Simulation summary

With r2SCAN, we obtain for Hf2C in P-3m1, no. 164 a volume of 16.5 Å³ per atom.